crystal & space group & method & result \\
\hline
ScMg2Cu & I4/mmm & r2SCAN & rigidity modulus 31.7 GPa; Young's modulus 80.3 GPa; lateral contraction ratio ν 0.27; volumetric mass density 3.34 g/cm³; bulk modulus (K) 57.4 GPa; universal elastic anisotropy (A$_U$) 1.3 \\
Ac$_2$NdCs$_3$Te$_6$ & C2/m & r²SCAN+rVV10 & hole effective mass along a 0.61 m0; hole effective mass along b 0.62 m0; m$_h$* (⊥ ab plane) 2.7 m0 \\
ZnSeO$_4$ & Pnma & r2SCAN & nearest-neighbour bond length d(Se–O) 1.64 Å; nearest-neighbour bond length d(Zn–O) 1.97 Å \\
BaNi2(PO4)2 & R-3 & r²SCAN+U shifted to the HSE06 gap & refractive index in the long-wavelength limit 1.74; high-frequency relative permittivity 3.04; real part of the complex refractive index at 589 nm 1.76; long-wavelength refractive-index anisotropy 0.009; birefringence (λ = 589 nm) 0.009; ν$_d$ 58 \\